## CaAuAgIn (F-43m), (110) surface, 4.9 Å film
r2SCAN meta-GGA results
average nearest-neighbor distance: 2.872 Å
distance between the top and bottom atomic planes of the slab: 2.987 Å
smallest interatomic separation: 2.810 Å

## MoRh3Al2 (110) surface (P4/mmm, no. 123), 6.1 Å thin film
r2SCAN meta-GGA results
average nearest-neighbor distance: 2.541 Å
distance between the top and bottom atomic planes of the slab: 4.352 Å
smallest interatomic separation: 2.496 Å

## AgIn5 (010) surface (Cmmm, no. 65), 6.5 Å thin film
r2SCAN meta-GGA results
average nearest-neighbor distance: 3.201 Å
distance between the top and bottom atomic planes of the slab: 4.485 Å
smallest interatomic separation: 3.201 Å

## WCo (11-20) surface (R-3m, no. 166), 5.4 Å thin film
r2SCAN meta-GGA results
average nearest-neighbor distance: 2.458 Å
distance between the top and bottom atomic planes of the slab: 3.573 Å
smallest interatomic separation: 2.405 Å

## Sr2LaAg6, (10-10) film, about 14 Å thick ({11-20} on the underlying hexagonal axes), with Au for the outermost Ag
DFT (PBEsol) results
average nearest-neighbor distance: 2.877 Å
thickness excluding van der Waals radii: 11.67 Å
nearest-neighbor distance between a substituted site and the rest of the film: 2.718 Å

## TaNb3As2P2 (010) surface (Cm, no. 8), 5.1 Å thin film
r2SCAN meta-GGA results
average nearest-neighbor distance: 2.457 Å
distance between the top and bottom atomic planes of the slab: 3.689 Å
smallest interatomic separation: 2.278 Å

## PtBiSb (P213), (001) surface, 9.9 Å film
r2SCAN meta-GGA results
average nearest-neighbor distance: 2.662 Å
distance between the top and bottom atomic planes of the slab: 8.157 Å
smallest interatomic separation: 2.612 Å

## Fe7Pt6 (R-3m), (10-11) surface, 4.1 Å film
DFT (PBEsol) results
average nearest-neighbor distance: 2.454 Å
distance between the top and bottom atomic planes of the slab: 3.294 Å
smallest interatomic separation: 2.327 Å